formula	space group	case	theory	remark	result
hydroxyl-terminated α-Al2O3(0001) at a bridging OH coverage of 15.3 nm⁻²	-	surface O atom (bonded to H and 2 Al, and to Al of the adsorbate; donating 2 H bonds to O; 0.1 Å above the adsorbate-free surface's top heavy atom) beside intact adsorbed Al(OiPr)3, areal coverage of 0.73 per square nanometer	r2SCAN on r2SCAN+rVV10 geometries	-	ground-state q_Bader(O) -1.55 e; Bader charge of O with the core hole (hole charge included) -0.94 e
C-type yttria	-	pair made of a Ca dopant on an Y site and an O vacancy, charge state +1, at the Y site with 6 O neighbors at 2.28 Å	r2SCAN	-	QTAIM charge of a single O atom 3.6 Å away from the defect centre -1.48 e; QTAIM charge of a single O atom 3.7 Å away from the defect centre -1.47 e; QTAIM charge of a single O atom 3.8 Å away from the defect centre -1.47 e; mean QTAIM charge q(Y) of 2 atoms 4.4 Å from the centre of the defect 2.20 e; QTAIM charge of a single O atom 4.4 Å away from the defect centre -1.44 e; QTAIM charge of a single O atom 5.0 Å away from the defect centre -1.45 e
α-cristobalite SiO2 (101) with silanol number αOH = 4.9 nm⁻² (single silanols)	-	O atom (in CrHO3; bonded to Cr; one of 2 alike) of the adsorbed product of the step O-CrO2Cl* + H2O → O-CrO2(OH)* + HCl (earlier: CrO2Cl2 binds at O-H and loses Cl as HCl), areal coverage of 0.61 per square nanometer	r2SCAN on r2SCAN+rVV10 geometries	the product may have lower forms	ground-state q_Bader(O) -0.63 e; difference between the highest and lowest initial-state O 1s shifts of like atoms 0.28 eV
hydroxylated monoclinic HfO2(-111), with 2.3 terminal OH and 2.3 bridging OH per nm²	-	surface O atom (bonded to Hf, and to C of the adsorbate; 0.6 Å above the adsorbate-free surface's top heavy atom) beside intact adsorbed Cr(CO)6, coverage 0.76 per nm²	r2SCAN on r2SCAN+rVV10 geometries	a bond of the surface opens; less sure, as electrons probably drifted into a level that the hole pulls down	Bader charge of O with the core hole (hole charge included) -0.74 e
monoclinic zirconium dioxide	P21/c	pair made of a C dopant on an O site and a Sr dopant on a Zr site, +2 charge state, on the oxygen site with 3 zirconium neighbors between 2.05 and 2.16 Å	r2SCAN	-	QTAIM charge of a single O atom 1.7 Å away from the defect centre -1.32 e; QTAIM charge of a single O atom 2.3 Å away from the defect centre -1.31 e; QTAIM charge of a single O atom 2.4 Å away from the defect centre -1.35 e; QTAIM charge of a single O atom 2.7 Å away from the defect centre -1.31 e; QTAIM charge of a single O atom 2.9 Å away from the defect centre -1.36 e; QTAIM charge of a single O atom 3.0 Å away from the defect centre -1.32 e